Calculated properties

SevenNet-l3i5+D3(BJ) (machine-learned potential) run on CsCdCl2Br (P4/mmm), neutral Cs vacancy, 40-atom simulation cell, with respect to the elemental phases finished: E_form = 4.15 eV
r2SCAN run on Ba4SrGaAl5 (P-6m2), neutral Al vacancy (6-fold site), 33-atom simulation cell, with respect to the elemental phases finished: E_form = 1.41 eV
PBEsol run on USbTe (P4/nmm), neutral Sb-on-Te antisite, 24-atom cell, from the pure elements finished: E_form = 0.78 eV
PET-OMAD-S (machine-learned potential) run on TaSn3S7Se (P3m1), neutral Se on the Sn site (site 3 of 3), 36-atom simulation cell, with respect to the elemental phases (remark: doubtful: it includes the strain energy of another functional's geometry) finished: E_form = 1.93 eV
PBEsol run on Ca6MoO8 (Fm-3m), neutral interstitial H atom, 30-atom simulation cell, with respect to the elemental phases (remark: doubtful) finished: E_form = 0.99 eV
r2SCAN+D3(BJ)-ATM run on La6RuIr2Rh (R3), neutral Rh self-interstitial, 30-atom simulation cell, with respect to the elemental phases finished: E_form = -0.88 eV
r2SCAN+SOC run on La2Pd4GaAl3 (C222), neutral Al vacancy (4-fold site), 30-atom simulation cell, with respect to the elemental phases (remark: doubtful: it includes the strain energy of another functional's geometry) finished: E_form = 1.71 eV
MS-PBEl run on HfZrPtTe6 (P3m1), neutral Te vacancy (site 5 of 6), 36-atom cell, from the pure elements (remark: doubtful: it includes the strain energy of another functional's geometry) finished: E_form = 1.59 eV
LDA run on GaAl5As4Sb2 (P3m1), neutral As vacancy (site 3 of 4), 48-atom cell, from the pure elements (remark: doubtful: it includes the strain energy of another functional's geometry) finished: E_form = 3.93 eV
GAM run on K2LiAs (Cmcm), neutral As vacancy, 32-atom cell, from the pure elements (remark: doubtful: it includes the strain energy of another functional's geometry) finished: E_form = 2.10 eV
PET-OMat-S (machine-learned potential) run on CrAl (Pnma), neutral Cr vacancy (next to 8 Al and 6 Cr), supercell of 32 atoms, under aluminum-rich conditions finished: E_form = 0.84 eV
r2SCAN run on Y2Pt3AuGa4 (P-4m2), neutral Pt vacancy (5-fold site), 30-atom simulation cell, with respect to the elemental phases finished: E_form = 2.42 eV